Computed values

1. •Ga≡N3 defect near the interface of SiO2 on polar-face GaN, 0.7 Å into the GaN from interface 1, the Ga face, (0001), of GaN against SiO2, total charge 0, reaction: Ga• + H2 → Ga-H + H: r2SCAN + transition-state theory with a kT/h prefactor (remark: one path at one site in one model; the released atom ends up bonded, not free; not checked against measurements) log10 of the zero-point-corrected forward rate per second (at 125 °C) 3.9, log10 of the zero-point-corrected forward rate per second (at 400 °C) 7.8
2. amorphous In-Ga-Zn oxide (In:Ga:Zn = 5:1:6), O atom (bonded to 2 In and 2 Zn at 1.91 to 2.26 Å), defect-free, quenched sample 2: r2SCAN with semicore states (remark: such values missed their lab check; a learned potential made the glass) quadrupole coupling C_Q of ¹⁷O 2.97 MHz
3. SiH4 on m-ZrO2(-111) bearing 2.3 singly coordinated OH, 2.3 bridging OH and 2.3 molecular H2O per nm², non-dissociative adsorption, θ = 0.75 nm⁻²: r2SCAN+rVV10 deformation energy of the surface 0.02 eV, deformation energy of the adsorbate 0.02 eV, interaction energy of the deformed adsorbate and surface -0.42 eV, nonlocal dispersion term of the adsorption energy -0.21 eV, zero-point energy change on adsorption 0.05 eV, highest harmonic wavenumber of the adsorbate 2291 cm-1
4. electron-induced heterolytic cleavage HfI4 → HfI3⁺ + I⁻ in the gas phase: r2SCAN-D4//ωB97X-D3(BJ) (remark: not checked against measurements) thermochemical threshold energy at 0 K 7.99 eV
5. gas-phase bond fission of CoFCl2 yielding CoCl2 + F: B2GP-PLYP-D3(BJ)//ωB97X-D3(BJ) (remark: not checked against measurements) bond dissociation energy at 0 K 2.62 eV
6. WSi2 [I4/mmm, tetragonal], C11b phase, pure shear stress on the (011) plane in the [100] direction: DFT-r2SCAN (remark: past the first instability in r2SCAN) strain energy (at 17.5% shear strain) 247.3 meV/atom, strain energy (at 19.2% shear strain) 287.8 meV/atom, strain energy (at 21% shear strain) 325.6 meV/atom
7. isolated Al⁰–Au⁰ atom pair, lowest-lying state found, unrestricted orbitals: scalar-relativistic r2SCAN expectation value of S² (0.6 Å apart) 2.01, expectation value of S² (0.7 Å apart) 2.01, expectation value of S² (0.8 Å apart) 2.01, expectation value of S² (0.9 Å apart) 6.00, expectation value of S² (1 Å apart) 2.80, expectation value of S² (1.1 Å apart) 2.01
8. H–Si(100)(2×1) with one Si–H bond per dimer atom, Ru atom (in C7H10Ru; bonded to H and 5 C, and to 2 Si of the surface) of the adsorbed product of the step Si-H* + Ru(EtCp)(dmpd) → Si-Ru(EtCp)* + Hdmpd (dmpd = 2,4-dimethylpentadienyl), 0.85 nm⁻² coverage: r2SCAN+rVV10 (remark: the product may have lower forms) bond length Ru-H 1.72 Å, shortest bond length Ru-C 2.12 Å, longest bond length Ru-C 2.21 Å, shortest bond length Ru-Si (to the surface) 2.41 Å, longest bond length Ru-Si (to the surface) 2.50 Å, height above the adsorbate-free surface's top heavy atom 2.1 Å
9. TaN [P-62m, hexagonal]: optB86b-vdW on r2SCAN geometries formation energy -1.34 eV per atom; vs lab value: TaN (phase not stated): formation enthalpy -58.2 kcal/mol (298 K)
10. amorphous In-Ga-Zn oxide (In:Ga:Zn = 2:3:1), Zn atom (bonded to 4 O at 1.97 to 2.05 Å), defect-free, quenched sample 2: LAK on r2SCAN geometries (remark: such values missed their lab check; a learned potential made the glass) quadrupole coupling C_Q of ⁶⁷Zn -8.6 MHz
11. α-quartz SiO2(10-10) with 7.6 vicinal silanols per nm², reaction O-H* + HfCl4 → O-HfCl3* + HCl (first ligand exchange), 1.31 nm² cell: HSE06-D3(BJ)//r2SCAN+rVV10 (remark: r2SCAN+rVV10 missed its lab check on barriers; a lower path may exist) activation barrier (from the adsorbed state) 0.76 eV, transition-state energy (relative to the separated reactants) -0.31 eV, reverse barrier (from the adsorbed products) 0.09 eV, overall barrier (largest rise from any state to a later one, desorption included) 0.76 eV
12. gas-phase reaction PtCl → Pt + Cl: a collision-limit estimate on PBE0-D3(BJ) (remark: not checked against measurements; spin-orbit coupling is treated only roughly; a ground state's spin is unsure) log10 of an upper bound on the high-pressure rate constant in s⁻¹ (200 °C) -17.4, log10 of an upper bound on the high-pressure rate constant in s⁻¹ (300 °C) -11.8, log10 of an upper bound on the high-pressure rate constant in s⁻¹ (400 °C) -7.8